When monoclinic Ba3Li2ZnCd3Ga6 (#5) is calculated with PET-OMAD-S (machine-learned potential), the bulk modulus is 37 GPa.
We ran PET-OMat-S (machine-learned potential) on rhombohedral Cr2GaC (#160) and found that its bulk modulus is 168 GPa. In the lab, Cr2GaC (MAX 211) shows a bulk modulus of 188 GPa (anvil cell compression).
When orthorhombic Co3IrAl4 (#47) is calculated with PBEsol, the bulk modulus is 206 GPa.
We ran PBEsol on SrAu2AgGe (Imm2) and found that its bulk modulus is 80 GPa.
When tetragonal Li2PbGeSe4 (#121) is calculated with SevenNet-l3i5 (machine-learned potential), the bulk modulus is 27 GPa.
We ran PBEsol on tetragonal Cs4TeHI (#107) and found that its bulk modulus is 11 GPa.
We ran PBEsol on tetragonal ScAlN2 (#115) and found that its bulk modulus is 169 GPa.
When tetragonal MgBePb2As4 (#82) is calculated with r2SCAN, the bulk modulus is 53 GPa.
We ran SevenNet-0+D3(BJ) (machine-learned potential) on monoclinic Ti3Ni2Pt2Bi4 (#5) and found that its bulk modulus is 102 GPa.
We ran SevenNet-0 (machine-learned potential) on tetragonal MnFe5CoNi5 (#99) and found that its bulk modulus is 160 GPa.
When hexagonal Mg7In (#187) is calculated with PET-OMAD-S (machine-learned potential), the bulk modulus is 37 GPa.
When rhombohedral K3MoO3F3 (#146) is calculated with MACE-MPA-0 (machine-learned potential), the bulk modulus is 24 GPa.
When monoclinic Sb4TeSe5 (#8) is calculated with BEEF-vdW, the bulk modulus is 16 GPa.
When trigonal Ti3Ta4NbC4 (#156) is calculated with MACE-MPA-0 (machine-learned potential), the bulk modulus is 216 GPa.
When monoclinic CaAu3Sn3 (#11) is calculated with PBEsol, the bulk modulus is 59 GPa.
We ran HSE12s on ScZn2Ga (P4/mmm) and found that its bulk modulus is 79 GPa.
We ran PET-OMat-S (machine-learned potential) on tetragonal ZrPd3 (#139) and found that its bulk modulus is 162 GPa.
We ran PBEsol on monoclinic TaRuSi (#11) and found that its bulk modulus is 256 GPa.
We ran PET-OMat-S (machine-learned potential) on trigonal Co4Ni3Cu3 (#156) and found that its bulk modulus is 177 GPa.
We ran r2SCAN on PtZn (Pmmn) and found that its bulk modulus is 174 GPa.
We ran SevenNet-0 (machine-learned potential) on Zr5NbC5 (C2/m) and found that its bulk modulus is 215 GPa.
When monoclinic ScIn2Al2N5 (#8) is calculated with PET-MAD-S 1.6+D3(BJ) (machine-learned potential), the bulk modulus is 167 GPa.
We ran PET-OMat-S (machine-learned potential) on monoclinic Hf2CuGe (#11) and found that its bulk modulus is 131 GPa.
We ran PBEsol on tetragonal HfTaNb (#107) and found that its bulk modulus is 150 GPa.